Calculated properties

| Compound | Symmetry | System | Theory | Result |
|---|---|---|---|---|
| 4H-SiC | P63mc | S on C's site next to vanadium (V, which isn't a vacancy) on Si's site, 4H polytype, charge +2, Cs but nearly C3v symmetry | r2SCAN | interatomic distance d_S–Si from the defect S, averaged over 3 adjacent Si atoms 2.190 Å; total spin moment m_spin 1 μB |
| c-Si | - | S-Sb pair (S_Si–Sb_Si), q = 0, C3v | r2SCAN | average S–Si bond length (3 bonds of the defect S, 64-site supercell) 2.318 Å; total spin moment m_spin 1 μB |